Computed values

| Formula | Case | Functional | Remark | Adsorption energy (negative if bound) [eV] |
|---|---|---|---|---|
| MeSO3H adsorbed on Si(100)-(2×1), with one Cl on each dimer atom | molecular adsorbate, areal density 0.85 nm⁻² | RPBE-D3//r2SCAN+rVV10 | not checked against measurements | -0.28 |